{"compound": "Os2Fe4GaSn", "space_group": "Amm2, no. 38", "system": "biaxial ε∥ = +1.2%, (010) plane", "method": "rVV10", "magnetization M [μ_B/atom]": 1.17}